Formula & Space group & System & Method & Remark & Formation energy [eV] \\
\hline
Sn₅Ge₅Si₆ & P1, No. 1 & neutral Ge vacancy (V_Ge) (site 2 of 5), 32-atom cell, μi = μi(pure element) & rev-vdW-DF2 & doubtful: it includes the strain energy of another functional's geometry & 0.3 \\
MgPd2Zn & P4/mmm & neutral Mg vacancy, 32-atom cell, from the pure elements & MACE-MPA-0 (machine-learned potential) & doubtful: it relaxed to a cell whose proportions differ from the given one's by over 8% & 2.2 \\
In4PAs2Sb & P-42m & neutral Sb-on-As antisite, 32-atom cell, from the pure elements & DFT (LDA) & doubtful: it includes the strain energy of another functional's geometry & 0.1 \\
Ta₂Hf₂C₃ & R3m, No. 160 & neutral Ta vacancy (V_Ta) (3-fold site), 28-atom cell, μi = μi(pure element) & DFT-HSE06 & doubtful: it includes the strain energy of another functional's geometry & 4.7 \\
Ba2CaCu2ZnO6 & P4/mmm & neutral O vacancy (5-fold site), 48-atom cell, from the pure elements & DFT-r2SCAN & - & 3.7 \\
GaZnPd₂Sr & I-4m2, No. 119 & neutral interstitial O (Oᵢ), 25-atom cell, μi = μi(pure element) & DFT-r2SCAN & - & -2.6 \\
AlMo₂Ti₃ & P4/mmm, No. 123 & neutral interstitial N (Nᵢ), 24-atom cell, μi = μi(pure element) & DFT-PBEsol & - & -2.0 \\
InZr₂Mg & I4/mmm, No. 139 & neutral interstitial N (Nᵢ), 32-atom cell, μi = μi(pure element) & DFT-PBEsol & - & -2.6 \\
ScPt2Zn2Ga2 & R-3m & neutral Zn-on-Sc antisite, 28-atom cell, from the pure elements & r2SCAN+D3(BJ)-ATM+SOC & doubtful: it includes the strain energy of another functional's geometry & 2.4 \\
YSc2In3N6 & Cm & neutral Sc vacancy (site 1 of 2), 24-atom cell, from the pure elements & WC & doubtful: it includes the strain energy of another functional's geometry & 9.3 \\
Rh2Au3Zn4 & P-3m1 & neutral Rh-on-Au antisite (next to 6 Rh and 8 Zn), 36-atom cell, from the pure elements & PET-MAD-S 1.6 (machine-learned potential) & - & -0.6 \\
PdAu2Sn2 & C2/c & neutral Au vacancy, 30-atom cell, from the pure elements & DFT-PBEsol & - & 0.5 \\
Fe3Co2 & I4/mmm & neutral Co-on-Fe antisite (next to 8 Co), 25-atom cell, Fe-rich & DFT-r2SCAN & - & 1.0 \\
SnTl₂Te₅ & Fmmm, No. 69 & neutral Te antisite on the Tl site (Te_Tl) (next to 12 Te and 2 Tl), 32-atom cell, μi = μi(pure element) & DFT (LDA) & doubtful: it includes the strain energy of another functional's geometry & 1.6 \\
ZrBi₂CaO₆ & R3, No. 146 & neutral O vacancy (V_O) (4-fold site), 30-atom cell, μi = μi(pure element) & DFT-r2SCAN & - & 4.3 \\
Al₄GaInAs₆ & Cm, No. 8 & neutral As vacancy (V_As) (site 2 of 6), 36-atom cell, μi = μi(pure element) & DFT (LDA) & doubtful: it includes the strain energy of another functional's geometry & 3.5 \\
YLa₂MgO & P4/mmm, No. 123 & neutral La vacancy (V_La), 30-atom cell, μi = μi(pure element) & DFT-r2SCAN & - & 1.8 \\
Al₂GaYN₄ & Pm, No. 6 & neutral N vacancy (V_N) (next to 1 Al, 2 Ga and 1 Y), 32-atom cell, μi = μi(pure element) & MACE-MPA-0 (machine-learned potential) & - & 2.6 \\
PbGe₂Br₆ & R-3m, No. 166 & neutral Pb antisite on the Ge site (Pb_Ge), 36-atom cell, μi = μi(pure element) & PET-OMAD-S (machine-learned potential) & doubtful: it includes the strain energy of another functional's geometry & -0.9 \\
Al₃Ga₅Sb₈ & Cm, No. 8 & neutral Sb antisite on the Ga site (Sb_Ga) (site 3 of 5), 48-atom cell, μi = μi(pure element) & DFT-HSE06 & doubtful: it includes the strain energy of another functional's geometry & 2.2 \\
Sr₂Pd₄GeBi₃ & P-4m2, No. 115 & neutral Sr vacancy (V_Sr), 30-atom cell, μi = μi(pure element) & DFT-HSE06 & doubtful: it includes the strain energy of another functional's geometry & 3.5 \\
beta-lithium hexafluorovanadate(III) & - & neutral F vacancy (Vac_F) (site 1 of 9), 60-atom cell, μi = μi(pure element) & DFT-HSE06 & doubtful: it includes the strain energy of another functional's geometry & 5.4 \\
Pt₅W & Cmmm, No. 65 & neutral W vacancy (V_W), supercell size: 36 atoms, chemical potential limit: Pt-rich & r2SCAN+SOC & doubtful: it includes the strain energy of another functional's geometry & 0.0 \\
SnAu₂Cs₂S₄ & Fddd, No. 70 & neutral S vacancy (V_S), 36-atom cell, μi = μi(pure element) & r2SCAN+D3(BJ)-ATM & - & 1.7 \\
Cs3ClBr2 & P-3m1 & neutral Cs vacancy (next to 3 Br and 3 Cl), 24-atom cell, from the pure elements & DFT-r2SCAN & - & 5.4 \\
Sn₂Ge₃Si₇ & Pm, No. 6 & neutral Si vacancy (V_Si) (site 1 of 7), 24-atom cell, μi = μi(pure element) & DFT (LDA) & doubtful: it includes the strain energy of another functional's geometry & 2.1 \\
IrFeTi₂ & P4/mmm, No. 123 & neutral Fe vacancy (V_Fe), 32-atom cell, μi = μi(pure element) & optB88-vdW & doubtful: it includes the strain energy of another functional's geometry & 1.1 \\
plutonium disilicide (PuSi₂) & P6/mmm, No. 191 & neutral Si vacancy (V_Si), supercell size: 36 atoms, chemical potential limit: Pu-rich & DFT (LDA) & not the ground state & 0.2 \\
Sn₃InRh₄La₂ & P-4m2, No. 115 & neutral interstitial In (Inᵢ), 30-atom cell, μi = μi(pure element) & MACE-MPA-0 (machine-learned potential) & - & 1.3 \\
Sn₅BaTe₆ & C2/m, No. 12 & neutral Te vacancy (V_Te) (site 2 of 2), 36-atom cell, μi = μi(pure element) & DFT-PBEsol & doubtful & 1.9 \\
Bi₆LaCa & P4/mmm, No. 123 & neutral Bi vacancy (V_Bi) (next to 8 Bi and 4 La), 32-atom cell, μi = μi(pure element) & SevenNet-0 (machine-learned potential) & - & 0.2 \\
BiGa₂SbO₈ & Cmmm, No. 65 & neutral Ga vacancy (V_Ga), 48-atom cell, μi = μi(pure element) & DFT-PBEsol & - & 10.4 \\